## Ta4Os2NiPdSn4 (space group I-4)
DFT-HSE06 results
CBM effective mass: 0.59 m_e

## Hf2Zr2S7Se (space group P3m1)
rev-vdW-DF2 results
CBM effective mass: 0.61 m_e

## IrAuS4 (space group P2/m)
TASK results
CBM effective mass: 0.48 m_e

## Cd3HgSeTe3 (space group P3m1)
DFT-r2SCAN results
CBM effective mass: 0.05 m_e

## hexachlorobenzene (C6Cl6)
TASK results
remark: doubtful
CBM effective mass: 5.23 m_e

## C6H8Ga2O4 (space group P-1)
rVV10 results
CBM effective mass: 0.69 m_e

## CaZn2S3 (space group C2/m)
DFT-PBEsol results
remark: doubtful
CBM effective mass: 0.40 m_e

## BeZn3Se4 (space group P-43m), +3% uniaxial deformation along [001]
MS-B86bl results
CBM effective mass: 0.15 m_e

## Ca2ScBiO6 (space group R-3)
WC results
CBM effective mass: 0.78 m_e

## Bi2Te3O10 (space group C2/c), (001)-plane biaxial strain: -1.5%
DFT-PBEsol results
CBM effective mass: 2.57 m_e

## IrN2 (space group P21/c), under biaxial strain of -2.25% in the (100) plane, other dimensions fixed
DFT-PBEsol results
CBM effective mass: 1.53 m_e

## NO2 (space group P-1), external pressure of 4.5 GPa
AK13 results
remark: doubtful
CBM effective mass: 3.64 m_e

## Cs4RbCuO2Se (space group P4/mmm)
DFT-PBEsol results
CBM effective mass: 0.46 m_e

## C2H6Br5SeTa (space group Cmc21)
rVV10 results
remark: doubtful
CBM effective mass: 3.84 m_e

## NbS2H (space group R3m)
r2SCAN+D3(BJ) results
CBM effective mass: 0.72 m_e

## wurtzite CdSe (space group P63mc), +6.75% shear strain between [11-20] and [0001]
DFT-PBEsol results
CBM effective mass: 0.05 m_e
expt.: unstrained CdSe (P63mc): electron mass = 0.13 m_e (mean value)